First-principles data

crystal, space group, functional, magnetization M [μB/atom]
NaCrTi2O6, Cm, r2SCAN+U, 0.3